| Crystal | Space group | Theory | Calculated min. direct gap [eV] | Calculated band gap in the presence of spin-orbit coupling [eV] | Calculated smallest same-k valence-to-conduction gap with SOC [eV] |
|---|---|---|---|---|---|
| SrLaAuS₃ | Cmcm | DFT-HSE06 | 2.52 | 2.46 | 2.46 |